[HSE06 (relaxed in HSE06) + transition-state theory with r2SCAN prefactors] H_i in a-Sn-Zn-O (Sn:Zn = 2:1), mean across sites (remark: a learned potential made the glass; not checked against measurements; in r2SCAN it would probably ionise first at most sites; a larger cell would probably lower r2SCAN's barrier at some sites): log10 of the hop rate (s⁻¹) for the lowest-barrier H jump between metal atoms, charge state -1, 100 °C = 2.4, log10 of the hop rate (s⁻¹) for the lowest-barrier H jump between metal atoms, charge state -1, 250 °C = 5.5, log10 of the hop rate (s⁻¹) for the lowest-barrier H jump between metal atoms, charge state -1, 400 °C = 7.2
[r2SCAN + transition-state theory] interstitially incorporated N2 molecule in amorphous-phase In2O3, mean over sites next to voids (remark: a learned potential made the glass; not checked against measurements; a lower hop is often missed; one hop doesn't show how mobile it is): decimal logarithm of the lowest-barrier N2 hopping rate per second at 100 °C, charge 0 = -6.9, decimal logarithm of the lowest-barrier N2 hopping rate per second at 250 °C, charge 0 = -1.4, decimal logarithm of the lowest-barrier N2 hopping rate per second at 400 °C, charge 0 = 1.7
[DD-PBE0 + transition-state theory with r2SCAN prefactors] H at an interstitial site in amorphous In-Sn-Zn oxide (In:Sn:Zn = 1:1:1 at. ratio), mean across sites (remark: a learned potential made the glass; not checked against measurements; only 5 of 18 sites gave a value; a larger cell would probably lower r2SCAN's barrier at some sites): base-10 logarithm of the transition-state-theory rate (per second) for metal-bound H to hydroxyl conversion over the lowest barrier, q = -1, 100 °C = 5.2, base-10 logarithm of the transition-state-theory rate (per second) for metal-bound H to hydroxyl conversion over the lowest barrier, q = -1, 250 °C = 7.4, base-10 logarithm of the transition-state-theory rate (per second) for metal-bound H to hydroxyl conversion over the lowest barrier, q = -1, 400 °C = 8.7
[HISS + transition-state theory with r2SCAN prefactors] F_O in a-InGaZnO4 (cooling rate 270 K/ps), mean across sites (remark: a learned potential made the glass; not checked against measurements; a lower hop is often missed; one hop doesn't show how mobile it is; leaves out hops that are too fast for the theory, which lowers the mean): lg of the lowest-barrier F migration-hop rate in s⁻¹, charge +1, at 100 °C = -6.9, lg of the lowest-barrier F migration-hop rate in s⁻¹, charge +1, at 250 °C = -1.1, lg of the lowest-barrier F migration-hop rate in s⁻¹, charge +1, at 400 °C = 2.1
[HISS + transition-state theory with r2SCAN prefactors] H_i in a-In-Sn-O (In:Sn = 1:1), mean across sites (remark: a learned potential made the glass; not checked against measurements): lg(k/s⁻¹) of the lowest-barrier H⁺ hop to a different O at 100 °C, charge state +1 = 2.7, lg(k/s⁻¹) of the lowest-barrier H⁺ hop to a different O at 250 °C, charge state +1 = 5.7, lg(k/s⁻¹) of the lowest-barrier H⁺ hop to a different O at 400 °C, charge state +1 = 7.4
[HSE06 (relaxed in HSE06) + transition-state theory with r2SCAN prefactors] H at an interstitial site in amorphous In-Al-Zn oxide (In:Al:Zn = 3:1:2 at. ratio), mean across sites (remark: a learned potential made the glass; not checked against measurements; in r2SCAN it would probably ionise first at some sites; a larger cell would probably lower r2SCAN's barrier at most sites): base-10 logarithm of the transition-state-theory rate (per second) for metal-bound H to hydroxyl conversion over the lowest barrier, q = -1, 100 °C = -1.0, base-10 logarithm of the transition-state-theory rate (per second) for metal-bound H to hydroxyl conversion over the lowest barrier, q = -1, 250 °C = 3.1, base-10 logarithm of the transition-state-theory rate (per second) for metal-bound H to hydroxyl conversion over the lowest barrier, q = -1, 400 °C = 5.4
[r2SCAN + transition-state theory] H_i in a-SnO2, mean across sites (remark: a learned potential made the glass; not checked against measurements; only 6 of 18 sites gave a value; in r2SCAN it would probably ionise first at some sites): log10 of the hop rate (s⁻¹) for the lowest-barrier H jump between metal atoms, charge state -1, 100 °C = 2.2, log10 of the hop rate (s⁻¹) for the lowest-barrier H jump between metal atoms, charge state -1, 250 °C = 5.2, log10 of the hop rate (s⁻¹) for the lowest-barrier H jump between metal atoms, charge state -1, 400 °C = 6.8
[DD-PBE0 + transition-state theory with r2SCAN prefactors] V_O defect in amorphous Al-Sn-Zn oxide, Al/Sn/Zn = 1/2/4, mean across sites (remark: a learned potential made the glass; not checked against measurements; in r2SCAN it would probably ionise first at most sites; a larger cell would probably lower r2SCAN's barrier at some sites): log10 of the vacancy jump rate in Hz at 100 °C, lowest-barrier jump, charge state 0 = -7.5, log10 of the vacancy jump rate in Hz at 250 °C, lowest-barrier jump, charge state 0 = -1.5, log10 of the vacancy jump rate in Hz at 400 °C, lowest-barrier jump, charge state 0 = 1.9
[HSE06 (relaxed in HSE06) + transition-state theory with r2SCAN prefactors] interstitial O in amorphous Ga-Zn oxide (Ga:Zn = 1:1), mean over sites (remark: a learned potential made the glass; not checked against measurements; it may sooner change its charge at most sites; a lower hop is often missed): log10 of the lowest-barrier hop rate per second, charge 0, O-O bond passing to another pair of O, at 100 °C = -5.7, log10 of the lowest-barrier hop rate per second, charge 0, O-O bond passing to another pair of O, at 250 °C = -0.3, log10 of the lowest-barrier hop rate per second, charge 0, O-O bond passing to another pair of O, at 400 °C = 2.7
[r2SCAN + transition-state theory] O at an interstitial site in amorphous In-Ga-Zn oxide (In:Ga:Zn = 2:1:3 at. ratio), mean across sites (remark: a learned potential made the glass; not checked against measurements; it may sooner change its charge at most sites; a lower hop is often missed): log10 of the lowest-barrier hop rate per second, charge 0, O-O bond passing to another pair of O, at 100 °C = -1.0, log10 of the lowest-barrier hop rate per second, charge 0, O-O bond passing to another pair of O, at 250 °C = 3.1, log10 of the lowest-barrier hop rate per second, charge 0, O-O bond passing to another pair of O, at 400 °C = 5.4
[DD-PBE0 + transition-state theory with r2SCAN prefactors] O-vacancy defect in an a-In-Zn-O film composition of In:Zn = 1:3 (atomic), mean across sites (remark: a learned potential made the glass; not checked against measurements; only 14 of 28 sites gave a value; in r2SCAN it would probably ionise first at most sites; a larger cell would probably lower r2SCAN's barrier at most sites): log10 of the vacancy jump rate in Hz at 250 °C, lowest-barrier jump, charge state 0 = -0.5
[DD-PBE0 + transition-state theory with r2SCAN prefactors] O-vacancy defect in an a-In-W-O film composition of In:W = 14:1 (atomic), mean across sites (remark: a learned potential made the glass; not checked against measurements; leaves out hops that are too fast for the theory, which lowers the mean): log10 of the vacancy jump rate in Hz at 100 °C, lowest-barrier jump, charge state +2 = 4.5, log10 of the vacancy jump rate in Hz at 250 °C, lowest-barrier jump, charge state +2 = 6.9, log10 of the vacancy jump rate in Hz at 400 °C, lowest-barrier jump, charge state +2 = 8.2
[HSE06 (relaxed in HSE06) + transition-state theory with r2SCAN prefactors] H_i in a-In-Si-O (In:Si = 5:1), mean across sites (remark: a learned potential made the glass; not checked against measurements): lg(k/s⁻¹) of the lowest-barrier H⁺ hop to a different O at 100 °C, charge state +1 = 4.7, lg(k/s⁻¹) of the lowest-barrier H⁺ hop to a different O at 250 °C, charge state +1 = 7.1, lg(k/s⁻¹) of the lowest-barrier H⁺ hop to a different O at 400 °C, charge state +1 = 8.5
[HSE06 + transition-state theory with r2SCAN prefactors] F_i in a-In-Ga-O (In:Ga = 1:1), mean across sites (remark: a learned potential made the glass; not checked against measurements; a lower hop is often missed; one hop doesn't show how mobile it is): lg of the lowest-barrier F migration-hop rate in s⁻¹, charge -1, at 100 °C = -0.7, lg of the lowest-barrier F migration-hop rate in s⁻¹, charge -1, at 250 °C = 3.2, lg of the lowest-barrier F migration-hop rate in s⁻¹, charge -1, at 400 °C = 5.3
[r2SCAN + transition-state theory] O at an interstitial site in amorphous In-Ga-Zn oxide (In:Ga:Zn = 2:3:1 at. ratio), mean across sites (remark: a learned potential made the glass; not checked against measurements; it may sooner change its charge at most sites; a lower hop is often missed): log10 of the lowest-barrier hop rate per second, charge 0, O-O bond passing to another pair of O, at 100 °C = -1.7, log10 of the lowest-barrier hop rate per second, charge 0, O-O bond passing to another pair of O, at 250 °C = 2.5, log10 of the lowest-barrier hop rate per second, charge 0, O-O bond passing to another pair of O, at 400 °C = 4.8
[HSE06 (relaxed in HSE06) + transition-state theory with r2SCAN prefactors] interstitial H in amorphous In-Sn-Zn oxide (In:Sn:Zn = 3:1:2), mean over sites (remark: a learned potential made the glass; not checked against measurements; only 5 of 18 sites gave a value; in r2SCAN it would probably ionise first at some sites; a larger cell would probably lower r2SCAN's barrier at most sites): base-10 logarithm of the transition-state-theory rate (per second) for metal-bound H to hydroxyl conversion over the lowest barrier, q = -1, 100 °C = 4.5, base-10 logarithm of the transition-state-theory rate (per second) for metal-bound H to hydroxyl conversion over the lowest barrier, q = -1, 250 °C = 6.9, base-10 logarithm of the transition-state-theory rate (per second) for metal-bound H to hydroxyl conversion over the lowest barrier, q = -1, 400 °C = 8.3
[r2SCAN + transition-state theory] Cl_O defect in a-In-Zn-O (In/Zn = 5/1), mean across sites (remark: a learned potential made the glass; not checked against measurements; a lower hop is often missed; one hop doesn't show how mobile it is): lg of the lowest-barrier Cl migration-hop rate in s⁻¹, charge +1, at 100 °C = -13.8, lg of the lowest-barrier Cl migration-hop rate in s⁻¹, charge +1, at 250 °C = -6.1, lg of the lowest-barrier Cl migration-hop rate in s⁻¹, charge +1, at 400 °C = -1.9
[HSE06 (relaxed in HSE06) + transition-state theory with r2SCAN prefactors] an O vacancy holding one H in amorphous Sn-Zn oxide (Sn:Zn = 1:2), mean over sites (remark: a learned potential made the glass; not checked against measurements): log10 of the hop rate (s⁻¹) for the lowest-barrier H jump between metal atoms, charge state +1, 100 °C = -10.5, log10 of the hop rate (s⁻¹) for the lowest-barrier H jump between metal atoms, charge state +1, 250 °C = -3.6, log10 of the hop rate (s⁻¹) for the lowest-barrier H jump between metal atoms, charge state +1, 400 °C = 0.2
[r2SCAN + transition-state theory] interstitial O in amorphous In-Ga oxide (In:Ga = 1:2), mean over sites (remark: a learned potential made the glass; not checked against measurements; it may sooner change its charge at most sites; a lower hop is often missed): log10 of the lowest-barrier hop rate per second, charge 0, O-O bond passing to another pair of O, at 100 °C = -1.6, log10 of the lowest-barrier hop rate per second, charge 0, O-O bond passing to another pair of O, at 250 °C = 2.6, log10 of the lowest-barrier hop rate per second, charge 0, O-O bond passing to another pair of O, at 400 °C = 5.0
[DD-PBE0 + transition-state theory with r2SCAN prefactors] interstitial H in amorphous In-Ga-Sn-Zn oxide (In:Ga:Sn:Zn = 2:1:1:2), mean across sites (remark: a learned potential made the glass; not checked against measurements; in r2SCAN it would probably ionise first at some sites): log10 of the hop rate (s⁻¹) for the lowest-barrier H jump between metal atoms, charge state -1, 100 °C = 0.3, log10 of the hop rate (s⁻¹) for the lowest-barrier H jump between metal atoms, charge state -1, 250 °C = 4.0, log10 of the hop rate (s⁻¹) for the lowest-barrier H jump between metal atoms, charge state -1, 400 °C = 6.1
[HSE06 + transition-state theory with r2SCAN prefactors] O_i in a-In-Zn-O (In:Zn = 1:2), mean across sites (remark: a learned potential made the glass; not checked against measurements; it may sooner change its charge at most sites; a lower hop is often missed): log10 of the lowest-barrier hop rate per second, charge 0, O-O bond passing to another pair of O, at 100 °C = -6.2, log10 of the lowest-barrier hop rate per second, charge 0, O-O bond passing to another pair of O, at 250 °C = -0.6, log10 of the lowest-barrier hop rate per second, charge 0, O-O bond passing to another pair of O, at 400 °C = 2.6
[HSE06 (relaxed in HSE06) + transition-state theory with r2SCAN prefactors] H_i in a-In-Hf-O (In:Hf = 5:1), mean across sites (remark: a learned potential made the glass; not checked against measurements; in r2SCAN it would probably ionise first at some sites): log10 of the hop rate (s⁻¹) for the lowest-barrier H jump between metal atoms, charge state -1, 100 °C = 1.6, log10 of the hop rate (s⁻¹) for the lowest-barrier H jump between metal atoms, charge state -1, 250 °C = 5.0, log10 of the hop rate (s⁻¹) for the lowest-barrier H jump between metal atoms, charge state -1, 400 °C = 6.9
[HSE06 + transition-state theory with r2SCAN prefactors] V_O filled by one H in amorphous In-Nb-O, In:Nb = 5:1, mean across sites (remark: a learned potential made the glass; not checked against measurements): base-10 logarithm of the transition-state-theory rate (per second) for metal-bound H to hydroxyl conversion over the lowest barrier, q = +1, 100 °C = -2.8, base-10 logarithm of the transition-state-theory rate (per second) for metal-bound H to hydroxyl conversion over the lowest barrier, q = +1, 250 °C = 1.8, base-10 logarithm of the transition-state-theory rate (per second) for metal-bound H to hydroxyl conversion over the lowest barrier, q = +1, 400 °C = 4.5